Computed values

With PBEsol, we obtain for Pt2 Sc1 V1 (space group No. 38) a DOS near E_F (about ±0.2 eV) of 0.836 states/eV per atom and an average electron speed at the Fermi level of 2.528 10⁵ m/s.